Calculated properties

crystal	space group	method	result
cobalt gallium chromium oxide CoGaCr2O6	R3	r2SCAN+U shifted to the HSE06 gap	onset of direct absorption at 1 per μm 3.63 eV; calculated onset above band gap 0.12 eV; onset of direct absorption at 10 per μm 3.79 eV; direct absorption at 589 nm 0.00 per μm; efficiency of an ideal solar cell 0.5 μm thick by direct absorption 0.8 %
magnesium nickel chromium oxide Mg14NiCrO16	P4/mmm	r2SCAN+U	formation energy -2.8 eV per atom
C10H12CuN2O8S2	P21/c	r2SCAN+rVV10	mean Bader basin volume (N) 12.4 Å³; mean Bader basin volume (H) 4.4 Å³; mean Bader basin volume (Cu) 9.7 Å³; mean Bader basin volume (C) 10.1 Å³; mean Bader basin volume (O) 17.2 Å³; mean Bader basin volume (S) 5.0 Å³
NiS2O6	R3	r2SCAN+U+rVV10	electron density of states mass 19 m_e; effective density of conduction states at 300 K 2.1e+21 per cm³; distance to the next conduction band of its spin 0.14 eV; hole mass 3.6 m_e; hole density of states mass 12 m_e; effective density of valence states at 300 K 1e+21 per cm³
sodium samarium terbium telluride Na3Sm2TbTe6	C2/m	r2SCAN+rVV10	electron effective mass 0.44 electron masses
C4H16Ga2MnN4S4	C2/c	r2SCAN+rVV10	electrons per atom (filled shells, Ga 4s) 0.9; band centre from the valence band top (filled shells, Ga 4s) -8.04 eV; electrons per atom (filled shells, Ga 4p) 1.1; band centre from the valence band top (filled shells, Ga 4p) -3.56 eV; electrons per atom (filled shells, C 2p) 2.9; band centre from the valence band top (filled shells, C 2p) -6.78 eV
yttrium rhodium antimonide Y4RhSb	C2/c	r2SCAN meta-GGA	states at Fermi level with spin-orbit coupling 0.50 per eV per atom
LiGeSbF6	P3	r2SCAN+rVV10	energy above hull 61 meV/atom; cohesive energy 4.09 eV/atom; density 4.25 g/cm³; formation energy with spin-orbit coupling -2.553 eV/atom
scandium zinc silicide ScZnSi	P63/mmc	r2SCAN meta-GGA	permittivity at 633 nm (ε1) 5.1; permittivity at 633 nm (ε2) 19
intermetallic Y10FeAl3	P63/mmc	r2SCAN meta-GGA	mean Bader basin volume (Y) 23.2 Å³; mean Bader basin volume (Fe) 34.2 Å³; mean Bader basin volume (Al) 36.2 Å³
lanthanum chromium tantalum nitride La2CrTaN5	P21	r2SCAN meta-GGA	electron mass (at 4° from a) 0.57 m_e; electron mass (along b) 1.1 m_e; electron mass (at 4° from the normal to the ab plane) 1.3 m_e
HfZr2IrCu2Al3	Amm2	r2SCAN meta-GGA	plasma frequency 2.97 eV; rms Fermi velocity 2.82 ×10⁵ m/s; resistivity times mean free path 17.3 ×10⁻¹⁶ Ω m²; lowest plasma frequency 2.52 eV; highest plasma frequency 3.62 eV; resistivity times mean free path along best axis 12.9 ×10⁻¹⁶ Ω m²